MnCuSb [F-43m, no. 216] | r2SCAN meta-GGA | elastic constant (C11) 124 GPa | elastic constant (C12) 64.1 GPa | elastic constant (C44) 47.7 GPa